First-principles data

Q: What does HSE12s give for AuAg2SnBi in P3m1?
A: The density of states within about 0.2 eV of the Fermi energy is 0.404 states/eV per atom.

Q: What does MACE-MPA-0 (machine-learned potential) give for Ti2NbPt in Ama2, orthorhombic?
A: The E_f is -0.58 eV atom⁻¹.

Q: What does GW (G0W0 from r2SCAN) give for C10H16N2O8Pd in P1?
A: The calculated VBM–CBM gap is 5.49 eV.

Q: What does PET-OMat-S (machine-learned potential) give for NaTlIn2ICl3 in Pm, monoclinic?
A: The E_f is -1.13 eV atom⁻¹.

Q: What does DFT-HSE06 give for Pt4Au3Sn in I4/mmm, tetragonal?
A: The calculated VBM–CBM gap is 0.00 eV.

Q: What does DFT-HSE06 give for Mg2PdO4 in Cmmm, orthorhombic?
A: The calculated smallest direct gap is 3.514 eV and the direction-averaged hole mass mh (harmonic mean) is 2.002 m_e.

Task: estimate the rSCAN result for Pd3In in Pm-3m (+2.4% biaxial strain in the (110) plane).
Answer: volume per atom 16.4 A^3/atom

Task: estimate the DFT-PBEsol result for wurtzite MgSe in P63mc (-1.5% uniaxial strain along [11-20]).
Answer: direction-averaged hole mass mh (harmonic mean) 0.549 m_e, E_strain 0.786 meV per atom and uniaxial stress σ (positive in tension) -0.635 GPa

Task: estimate the DFT-r2SCAN result for LuGa2 in P6/mmm, hexagonal.
Answer: E_f -0.63 eV atom⁻¹

Task: estimate the SevenNet-l3i5 (machine-learned potential) result for Rh3Co in Pm-3m (-0.75% uniaxial strain along [110]).
Answer: volume per atom 13.3 A^3/atom

Task: estimate the HSE06+D3(BJ) result for 1T-NbS2 in P-3m1, trigonal (under an applied pressure of 2 GPa).
Answer: density of states within about 0.2 eV of the Fermi energy 0.405 states/eV per atom and mean magnitude of the group velocity on the Fermi surface 6.267 10⁵ m/s

Q: What does rVV10 give for C10H24Cu2N4O8 in P-1, triclinic (under an applied pressure of 2 GPa) (remark: not the ground state; doubtful)?
A: The lowest optical phonon frequency at Γ (imaginary shown as negative) is 70.76 cm⁻¹.

Q: What does MACE-MPA-0+D3(BJ) (machine-learned potential) give for La3AsS3 in P2_1/m, monoclinic (uniaxial strain ε = -0.8% along [001])?
A: The volume per atom is 27.9 A^3/atom.

Q: What does r2SCAN+D3(BJ) give for C16H6Cl2N4 in P21/c (at 3 GPa)?
A: The direction-averaged hole mass mh (harmonic mean) is 2.011 m_e.

Q: What does DFT-PBEsol give for HfPd6Ag in Cmmm (P4/mmm order) (remark: doubtful: it relaxed to a cell whose proportions differ from the given one's by over 8%)?
A: The volume per atom is 15.3 A^3/atom.

Q: What does MS-PBEl give for K2HfTaO6 in P4/mmm, tetragonal?
A: The E_f is -2.52 eV atom⁻¹.

Task: estimate the TASK result for antifluorite Mg2C (-1.5% (001) biaxial strain).
Answer: calculated smallest direct gap 2.779 eV

Q: What does DFT-r2SCAN give for Zn4Be3Se3Te4 in R3m, rhombohedral?
A: The volume per atom is 23.5 A^3/atom.

Q: What does evGW0@r2SCAN give for Ga4AlInN6 in Cmmm (+0.8% uniaxial strain along [001])?
A: The calculated VBM–CBM gap is 1.29 eV.

Q: What does DFT-PBEsol give for TaB in Cmcm, orthorhombic (+1% (001) biaxial strain)?
A: The density of states within about 0.2 eV of the Fermi energy is 0.216 states/eV per atom, the mean magnitude of the group velocity on the Fermi surface is 6.602 10⁵ m/s, the E_strain is 3.895 meV per atom and the mean biaxial stress (tension positive) is 6.044 GPa.

Task: estimate the MACE-MPA-0 (machine-learned potential) result for Be2Hg3S4Se in Imm2, orthorhombic.
Answer: lowest optical phonon frequency at Γ (imaginary shown as negative) 11.75 cm⁻¹

Task: estimate the r2SCAN+rVV10 result for WSbBi in I4/mmm, tetragonal.
Answer: E_f 0.24 eV atom⁻¹

Q: What does DFT-PBEsol give for V7Cr6 in R-3m, rhombohedral (+1.5% (0001) biaxial strain) (remark: doubtful: the average over energy may be far from the value at the Fermi level itself, and can even change the other way)?
A: The density of states within about 0.4 eV of the Fermi energy is 1.032 states/eV per atom.

Task: estimate the vdW-DF result for Ag3TlGa2Se6 in C2/m (remark: doubtful: it includes the strain energy of another functional's geometry).
Answer: E_f -0.17 eV atom⁻¹